Simulation summary

Zn3SeTe2 [C222], +1.5% biaxial strain in the (001) plane, other dimensions held
functional: PBEsol
strain-induced change in total energy: 3.507 meV/atom
⟨σ∥⟩ (tension positive): 1.875 GPa